L12 NbRu3 (Pm-3m), Li substituting for Nb, 1 in 8 by PBEsol => density of states within about 0.4 eV of the Fermi level 1.128 states/eV per atom
orthorhombic CaBa₂F₆ (No. 71), (0 1 0)-oriented surface, 11.9 Å thick by HISS => electron affinity 2.9 eV